Simulation summary

r²SCAN+rVV10 run on Pb2(I2)(CO3)2 [P21/c] finished: energy of formation = -1.20 eV/atom